Cu2HgSiSeTe3 (space group Cm), (010) surface, 8.5 Å film / HSEsol (remark: doubtful: the cells may differ in a second way, such as a distortion that only some of them made, so their differences needn't come from the stated change) / computed bandgap energy: 1.63 eV